Computed values

jadeite-type NaAlGe2O6 in C2/c | r²SCAN | density 4.37 g cm⁻³ | formation energy ΔEcp relative to the most competing phases 0 meV/atom | E_coh per atom 5.20 eV/atom